Calculated properties

Calculations on carbon incorporated on the boron sublattice next to magnesium incorporated on the boron sublattice (CB–MgB) in zinc-blende boron nitride (charge +1, spin 1/2, about Cs symmetry, nucleus: N with 3 B at 1.50 to 1.51 Å and 1 Mg at 1.83 Å, 3.02 Å from the atom with the most spin, mean of 2 alike) with HSE06 hybrid DFT yield an a_iso(¹⁴N) of 1.46 MHz, a ¹⁴N anisotropic hyperfine constant b (A∥ = a + 2b) of 2.38 MHz, a ¹⁴N NQCC of -3.06 MHz, a nuclear quadrupole coupling asymmetry η of 0.06, an atomic spin population (Voronoi partitioning) of 0.038 electrons and a net s-electron spin within the atom's projector augmented-wave sphere of 0.001 electrons.
Calculations on iridium incorporated on the aluminum sublattice (IrAl) in AlN (aluminium nitride) (charge +1, spin 1/2, about C1 symmetry, nucleus: N with 3 Al at 1.87 to 1.92 Å and 1 Ir at 1.99 Å, 1.99 Å from the atom with the most spin) with HSE06 hybrid DFT yield an a_iso(¹⁴N) of 10.2 MHz, a ¹⁴N anisotropic hyperfine constant b (A∥ = a + 2b) of 6.40 MHz, a ¹⁴N NQCC of 2.64 MHz, a nuclear quadrupole coupling asymmetry η of 0.34, an atomic spin population (Voronoi partitioning) of 0.111 electrons and a net s-electron spin within the atom's projector augmented-wave sphere of 0.004 electrons.
Calculations on indium incorporated on the gallium sublattice next to magnesium incorporated on the gallium sublattice (InGa–MgGa) in GaN (gallium(III) nitride) (charge 0, spin 1/2, about C1 symmetry, nucleus: N with 2 Ga at 1.89 Å, 1 Mg at 2.03 Å and 1 In at 2.07 Å, 3.24 Å from the atom with the most spin) with PBEsol on HSE06 geometries (remark: may not be the lowest state of this charge; the cell is far too small for this state; not a gapped ground state in this method; sensitive to the k-mesh) yield an a_iso(¹⁴N) of 0.58 MHz, a ¹⁴N anisotropic hyperfine constant b (A∥ = a + 2b) of 1.10 MHz, a ¹⁴N NQCC of -1.84 MHz and an atomic spin population (Voronoi partitioning) of 0.028 electrons.